Calculated properties

- hexagonal La2O3 in P-3m1, No. 164, Hf substitutional on La (Hf_La), total magnetic moment 1 μB for q = 0 and 0 μB for q = -1, metastable configuration at q = 0: r2SCAN meta-GGA (remark: one charge is never the lowest (negative U); this method missed its lab check) E(0/-1) - E_VBM 4.08 eV, E_CBM - E(0/-1) 0.14 eV
- rhombohedral Bi2Se3, B substitutional on Se (B_Se), 3a site, CN = 6 (Bi), d_avg = 3.07 Å: DD-RSH-CAM (remark: spin-orbit coupling matters here, and is left out; an unsure finite-size correction; this method missed its lab check) E(+5/+3) - E_VBM 0.43 eV, E_CBM - E(+5/+3) 0.32 eV
- HfZrO4 in P-1, Ag on Zr's site, an ordered alloy: r2SCAN with HSE06 band edges (remark: less sure for a partly filled d or f shell; the host's gap may be too narrow) E(+1/-1) - E_VBM 1.17 eV, E_CBM - E(+1/-1) 4.21 eV, E(-1/-2) - E_VBM 2.24 eV, E_CBM - E(-1/-2) 3.14 eV, E(-2/-3) - E_VBM 3.02 eV, E_CBM - E(-2/-3) 2.36 eV
- ordered Mg0.75Cd0.25Te in P-43m, No. 215, Si substitutional on Mg (Si_Mg), chemically ordered alloy: HSE06 hybrid DFT (remark: spin-orbit coupling matters here, and is left out; a charge may not be stable; the host's gap may be too narrow) E(+2/+1) - E_VBM 1.29 eV, E_CBM - E(+2/+1) 1.46 eV, E(+1/0) - E_VBM 1.50 eV, E_CBM - E(+1/0) 1.26 eV
- 4H-SiC in P63mc, vanadium (V, which isn't a vacancy) on Si's site next to interstitial C, in its lowest form at each charge: DD-r2SCAN (remark: not checked against measurements) E(0/-1) - E_VBM 2.20 eV, linear pressure coefficient of ε(0/-1) − E_VBM 0 meV/GPa, pressure coefficient of the depth of the (0/-1) charge transition level below the conduction band edge 3 meV/GPa
- cubic Sc2O3 in Ia-3, interstitial Ta: r2SCAN with HSE06 band edges (remark: a lower state may be missing; spin-orbit coupling matters here, and is left out; less sure for a partly filled d or f shell; an unsure finite-size correction; a charge may not be stable; the host's gap may be too narrow) E(+4/+3) - E_VBM 3.19 eV, E_CBM - E(+4/+3) 2.51 eV, E(+3/+2) - E_VBM 3.35 eV, E_CBM - E(+3/+2) 2.34 eV
- α-Bi2Te3, Ge substitutional on Bi (Ge_Bi): HSE06 hybrid DFT (remark: spin-orbit coupling matters here, and is left out; a charge may not be stable; this method missed its lab check) E(+1/-1) - E_VBM 0.05 eV, E_CBM - E(+1/-1) 0.82 eV
- zircon-type O4SiZr, N–P defect pair (N_O–P_Si), lowest-energy configuration for each charge state: HSE06 hybrid DFT (remark: not checked against measurements) E(0/-2) - E_VBM 6.08 eV, linear pressure coefficient of ε(0/-2) − E_VBM 28 meV/GPa, pressure coefficient of the depth of the (0/-2) charge transition level below the conduction band edge -1 meV/GPa
- monoclinic HfO2, S–Cu defect pair (S_O–Cu_i), lowest-energy configuration for each charge state: DD-r2SCAN (remark: not checked against measurements) E(+2/+1) - E_VBM 2.69 eV, linear pressure coefficient of ε(+2/+1) − E_VBM -23 meV/GPa, pressure coefficient of the depth of the (+2/+1) charge transition level below the conduction band edge 30 meV/GPa
- α-Al2O3 in R-3c, No. 167, C substitutional on O (C_O), net spin moment: 2 μB for charge 0, 1 μB for charge -1: DD-r2SCAN E(0/-1) - E_VBM 4.88 eV, E_CBM - E(0/-1) 5.27 eV
- CuAu-I ordered In0.5Ga0.5As, Be–vacancy defect pair (Be_Ga–V_As), ordered alloy, lowest-energy configuration for each charge state: r2SCAN meta-GGA (remark: one charge would lose its carrier to a band; not checked against measurements) E(+2/0) - E_VBM -0.21 eV, linear pressure coefficient of ε(+2/0) − E_VBM -108 meV/GPa, pressure coefficient of the depth of the (+2/0) charge transition level below the conduction band edge 204 meV/GPa
- Si-I, Zn–F defect pair (Zn_Si–F_i), net spin moment: 2 μB for charge +1, 1 μB for charge 0: r2SCAN meta-GGA (remark: the spin is unsure; one charge would lose its carrier to a band; this method missed its lab check) E(+1/0) - E_VBM -0.10 eV, E_CBM - E(+1/0) 0.88 eV
- Al_W-V_S defect pair in a free-standing 2H-WS2 monolayer: r2SCAN+rVV10 (remark: such values missed their lab check) E(-1/-2) - E_VBM 2.31 eV, E_CBM - E(-1/-2) -0.34 eV, vacuum-referenced (-1/-2) charge transition level -3.64 eV
- trigonal FOY, Er substitutional on Y (Er_Y): G0W0 from r2SCAN + r2SCAN relaxation energies (remark: a charge may not be stable; the carriers may be the host's own; the host's gap may be too narrow; the carriers probably lie mostly on the host's atoms; not converged with the cell's size; not checked against measurements; 4f levels left out) E(-1/-2) - E_VBM 7.00 eV
- beta-Ga2O3 in C2/m, No. 12, Ca–Ge defect pair (Ca_Ga–Ge_Ga), lowest-energy configuration for each charge state: DD-r2SCAN (remark: not checked against measurements) E(+1/0) - E_VBM 1.26 eV, linear pressure coefficient of ε(+1/0) − E_VBM -6 meV/GPa, pressure coefficient of the depth of the (+1/0) charge transition level below the conduction band edge 51 meV/GPa
- an adatom of K on free-standing monolayer GaSe: r2SCAN+rVV10 (remark: a shallow level, mostly set by the cell's size; depends on the cell's size; such values missed their lab check) E(+1/0) - E_VBM 2.22 eV, E_CBM - E(+1/0) 0.37 eV, vacuum-referenced (+1/0) charge transition level -3.86 eV